r2SCAN+rVV10 predicts that MoO2Cl2 adsorbed on a full inhibitor layer of benzenethiol (bound by PhSH → C6H5S* + ½ H2; 2.0 per nm²), less one molecule per cell, on clean Mo(110) (1.54 nm² surface unit cell) has a minimum O(molecule)–Mo(surface) distance of 2.10 Å, an interatomic distance of the closest molecule–surface molybdenum–molybdenum pair of 2.70 Å, a precursor Mo height above the top non-hydrogen atom of the undisturbed layer of 0.0 Å and a net Bader charge of the adsorbed molecule of -1.87 e.

r2SCAN+rVV10 predicts that H2O adsorbed on a full inhibitor layer of 3-hexyne (bound by hexyne + H* → C6H11*; 2.7 per nm²) on native oxide of molybdenum, modeled as amorphous MoO3 with 4.1 OH per nm² (1.46 nm² surface unit cell) (remark: one patch of a glass that a learned potential made) has a minimum O(molecule)–Mo(surface) distance of 2.33 Å, a minimum H(molecule)–O(surface) distance of 1.82 Å and a net Bader charge of the adsorbed molecule of 0.05 e.